DFT results

At the DFT (r2SCAN) level, Sr$_2$OsRhO$_6$ (space group R-3, No. 148) shows an average volume per atom of 12.4 Å^3/atom.
According to PET-OMat-S (machine-learned potential), La$_2$YB$_6$ (space group R-3m, No. 166) has an average volume per atom of 13.2 Å^3/atom.